Calculated properties

formula	symmetry	system	theory	remark	result
fluorite-type Ga₂Au	-	(110) single crystal, transport along [11̄0], fully diffuse surface scattering (p = 0)	r²SCAN + a Boltzmann size-effect model	not checked against measurements; its bulk resistivity comes from a calculation that missed its lab check	thin-film resistivity at 295 K (5 nm thick) 19.7 μΩ cm; thin-film resistivity at 295 K (10 nm thick) 15.1 μΩ cm; thin-film resistivity at 295 K (20 nm thick) 12.6 μΩ cm
amorphous indium zinc oxide with an atomic In:Zn ratio of 1:3	-	In atom (bonded to 5 O; 2.03 Å from the defect) at an O vacancy (charge +2; the missing O was bonded to 3 In and 1 Zn; nearest metals In at 2.0 Å, In at 2.2 Å, In at 2.6 Å, Zn at 2.8 Å and Zn at 2.9 Å)	r2SCAN	such values missed their lab check, which had only other elements; a learned potential made the glass; includes a lasting rearrangement of the glass	quadrupole coupling C_Q of ¹¹⁵In -315 MHz; field-gradient asymmetry η 0.78
F on O's site in amorphous Ga-Zn oxide (Ga:Zn = 2:1)	-	charge +1, as a fluoride ion, with F bonded to Ga at 1.92 Å, Ga at 1.94 Å	r2SCAN	a learned potential made the glass	highest harmonic wavenumber of the defect's atoms, with the host held 427 cm-1; Bader charge of that F -0.78 e
reaction TaCp(NH)(CO)* → TaCp(CO)* + NH* on N-terminated ε-TaN(10-11)	-	-	r²SCAN+rVV10//rev-vdW-DF2	this method puts whole depositions too far uphill	reaction energy (each species adsorbed separately) -0.59 eV
amorphous indium gallium oxide with an atomic In:Ga ratio of 2:1	-	Ga atom (bonded to 5 O; 2.49 Å from the defect) at interstitial H (charge +1; as a hydroxyl; nearest metals Ga at 2.5 Å, Ga at 2.6 Å, In at 2.7 Å, In at 2.8 Å and In at 2.9 Å)	LAK on r²SCAN geometries	such values missed their lab check; a learned potential made the glass	quadrupole coupling C_Q of ⁷¹Ga 10.4 MHz
non-crystalline InGaZnO₄ formed by cooling at 3 kelvin per picosecond	-	O atom (bonded to 3 In and 1 Ga; 3.86 Å from the defect) at an O vacancy holding one H (charge +1; as H on metal; the missing O was bonded to 2 In and 1 Ga; nearest metals Ga at 1.8 Å, In at 2.0 Å, In at 2.4 Å, Zn at 3.2 Å and Zn at 3.3 Å)	HSE06 on r²SCAN geometries	such values missed their lab check; a learned potential made the glass	quadrupole coupling C_Q of ¹⁷O -2.66 MHz
chlorinated rutile TiO2(110), with 2.6 terminal Cl and 2.6 bridging Cl per nm²	-	-	r²SCAN ΔSCF on r²SCAN+rVV10 geometries	its lab check passed, but had no case like this	core-level O 1s binding energy (interior line, about 6 Å deep, from the vacuum level, calibrated to one measured line) 536.58 eV
initially adsorbate-free β-Ga₂O₃(010) surface in a rearranged configuration, carrying adsorbed H at 2.9/nm²	-	reaction H(g) → H(surface), 1.37 nm^2 surface supercell	r²SCAN+rVV10	not checked against measurements; a rebuilt layer, which a real surface needn't reach	mean reaction energy (from zero up to this coverage) -3.04 eV
insertion reaction ScBr₃ + SiCl₂ → Sc(SiBrCl₂)Br₂ in the gas phase	-	-	ωB97M-V//ωB97X-D3(BJ)	this method missed its lab check on transition metals' reaction enthalpies; the bond is only partly broken in the product	reaction enthalpy at 298 K -83.0 kJ/mol; Gibbs energy of reaction at 100 °C and 1 bar -21.3 kJ/mol; Gibbs energy of reaction at 200 °C and 1 bar -3.8 kJ/mol; Gibbs energy of reaction at 300 °C and 1 bar 13.6 kJ/mol; Gibbs energy of reaction at 400 °C and 1 bar 30.9 kJ/mol
NbOI₂-type NbOCl₂ monolayer	-	biaxial strain of +1%, optimized from a polar starting geometry	r²SCAN+rVV10	this method missed its lab check	polar displacement of the metals along the metal-oxygen chain axis 0.150 Å
reaction MoCp2(NH)* + H* → MoCp(NH)* + CpH* on Mo/N-terminated β-Mo2N(001)	-	-	rev-vdW-DF2	a lower path, on which other bonds change too, may exist	Mo-C distance in the transition state (breaking bond) 2.55 Å; C-H distance in the transition state (forming bond) 1.45 Å; magnitude of the transition state's imaginary frequency (rigid slab) 787 cm-1; net Bader charge on the adsorbate in the transition state -1.24 e; zero-point correction to the forward barrier -0.03 eV
amorphous Si3N4 with 4.3 NH2 and 4.3 NH per nm²	-	reaction N-H* + HfCl4 → N-HfCl3* + HCl at a full inhibitor layer of methanesulfonic acid (bound by MeSO3H + NH2* → CH3SO3* + NH3; 3.4 per nm²), 1.16 nm² cell, gas at 10 Pa	transition-state theory on HSE06-D3(BJ)//r²SCAN+rVV10	not checked against measurements; its edge-sharing tetrahedra may be unusually reactive; one patch of a glass that a learned potential made; the slab has a lower form; with estimated vibrations	log10 of the rate constant of the reaction from the adsorbed state in s⁻¹ (250 °C) -8.4
Al(CH3CH(CH2)CH3)(acac) adsorbed on Al-terminated θ-CuAl2(001)	-	acac: acetylacetonate	optB88-vdW//rev-vdW-DF2	the same calculation in rev-vdW-DF2 missed its lab check	formation energy (against Al(s), CH4(g), H2O(g) and H2(g)) 3.66 eV
Sn₅Ir₆B₂	P6̄2m	at the r2SCAN equilibrium geometry	r²SCAN + Boltzmann transport with a constant relaxation time	this method missed its lab check on Hall coefficients for a constant mean free path	ordinary weak-field Hall coefficient at 295 K (negative if electron-like) (field along a) 8.69 ×10⁻¹⁰ m³/C; ordinary weak-field Hall coefficient at 295 K (negative if electron-like) (field along c) -0.724 ×10⁻¹⁰ m³/C; ordinary weak-field Hall coefficient at 295 K (negative if electron-like) (averaged over directions) 5.55 ×10⁻¹⁰ m³/C
bare TiN(100)	-	reaction MoO2Cl2 → MoO2Cl* + Cl* at a full inhibitor layer of trimethoxy(phenyl)silane (bound by SiPh(OMe)3 → SiC8H11O2* + CH3O*; 1.1 per nm²), less one molecule per cell,, 1.78 nm² cell	r²SCAN+rVV10	-	reacting Mo-Cl distance at the transition state 3.91 Å; reacting Cl-Ti distance at the transition state 2.76 Å
bare amorphous HfO₂ substrate	-	reaction MoO2Cl2 → MoO2Cl* + Cl*, simulation cell cross-section 1.19 nm²	optB88-vdW//r²SCAN+rVV10	not checked against measurements; one patch of a glass that a learned potential made; the path is probably at a poor site	reaction energy (from the separated reactants to the adsorbed products) -2.56 eV
bare monoclinic ZrO2(-111)	-	surface O atom (bonded to 2 Zr, and to Hf of the adsorbate; 0.1 Å above the adsorbate-free surface's top heavy atom) beside intact adsorbed Hf(NMe2)4, coverage 0.75 per nm²	r²SCAN+rVV10	-	shortest bond length O-Zr 2.07 Å; longest bond length O-Zr 2.18 Å; bond length O-Hf (to the adsorbate) 2.18 Å
fcc Cu bicrystal boundary of Σ3 asymmetric tilt type, (111̄)∥(1̄1̄5), tilt axis [11̄0]	-	-	r²SCAN + Landauer transport	this method missed its lab check; a lower structure may exist	specific resistance 0.120 fΩ m²; mean electron reflection probability (incident from the (11-1) grain) 11.3 %; mean electron reflection probability (incident from the (-1-15) grain) 12.4 %; Landauer conductance per area 0.9896 ×10¹⁵ S/m²
cubic BAs	F-43m	C on As's site, charge -1, no free-carrier scattering, 1e20 defects/cm³, 300 K, relaxation-time approximation	PBEsol (partly with r²SCAN force constants) + T-matrix and Boltzmann transport	the same calculation in r2SCAN missed its lab check on dopants that give free carriers; from a small supercell, whose images affect the defect strongly	phonon frequency (below which 50% of the heat is carried) 3.4 THz; phonon mean free path (below which 50% of the heat is carried) 370 nm
amorphous Al₂O₃ surface bearing 7.2 OH groups per nm²	-	dicarbonyl(cyclopentadienyl)cobalt adsorbed, simulation cell cross-section 1.11 nm²	ωB97M-V//r²SCAN+rVV10	not checked against measurements; includes a surface proton's move; one patch of a glass that a learned potential made; the slab has a lower form	molecular adsorption energy (negative if bound) -0.89 eV
Mo(110) (clean) vs. a-SiO₂ (4.1 OH nm⁻²)	-	initial uptake of tricarbonyl(trimethylenemethane)ruthenium after the inhibitor pyridine (100 Pa; a full layer wherever it stays), P_prec = 10 Pa	transition-state theory on optB88-vdW//r²SCAN+rVV10 (no better than guessing on published processes)	r2SCAN+rVV10 missed its lab check on sticking probabilities; first steps on ideal surfaces, not a film's selectivity; one patch of a glass that a learned potential made; the limits are for a further step that takes 1 s or no time; the reference surface relaxed to a lower form; the slab has a lower form; this approach missed its lab check on selectivity; uptake on Mo(110) may be too high	lower limit of log10 of the uptake rate on Mo(110) over that on SiO2 (250 °C) -20.5; lower limit of log10 of the uptake rate on Mo(110) over that on SiO2 (350 °C) -17.4; upper limit of log10 of the uptake rate on Mo(110) over that on SiO2 (250 °C) -18.3; upper limit of log10 of the uptake rate on Mo(110) over that on SiO2 (350 °C) -13.5
SiCl(CH3)2 adsorbed on Ru(0001)	-	-	rev-vdW-DF2	-	net Bader charge on the adsorbate 0.06 e; work function change on adsorption (one adsorbate per 1.02 nm²) -0.50 eV; highest harmonic wavenumber of the adsorbate 3009 cm-1
4H-SiC	-	O-P pair (O_C–P_Si), 4H polytype, charge +2, spin 1/2, on the hexagonal site of C and the quasi-cubic site of Si, about Cs symmetry, nucleus: O with 3 Si at 1.84 Å, part of the defect, 2.62 Å from the atom with the most spin	PBEsol on HSE06 geometries	-	isotropic ¹⁷O hyperfine coupling a -95.7 MHz; axial ¹⁷O hyperfine coupling b (A∥ = a + 2b) -8.98 MHz; quadrupole coupling eQVzz/h of ¹⁷O 5.72 MHz; net spin on the atom (in its Voronoi cell) 0.083 electrons
otherwise H-covered Si(001)-2×1	-	band of the bend of SiH bonded to Cl and two Si (the higher in wavenumber of 2 such; one mode per cell) at the reacting site before the step Cl* + H* → HCl(g) (with both atoms from the first of two neighbouring top atoms that aren't dimerised (SiH-Cl and SiH-H); each site atom also has an outer H), 2.4 nm² cell	PBEsol	-	harmonic wavenumber 715 cm-1